DFT results

1. Na2Mn3F8 (R-3m, no. 166): PBE max. atomic moment 4.19 Bohr magnetons, μ_0M_s 0.00 T, FM stabilisation energy against the most favourable competing order -9 meV per magnetic atom
2. Sr3Fe2O5(OH)2 (Cmmm, no. 65): r²SCAN+rVV10 max. atomic moment 3.57 Bohr magnetons, μ_0M_s 0.00 T, FM stabilisation energy against the most favourable competing order -374 meV per magnetic atom